| crystal | symmetry | theory | cell length a [Å] | lattice constant c [Å] |
|---|---|---|---|---|
| MgAg5VO6 | P-31c | PBE+U | 5.611 | 12.53 |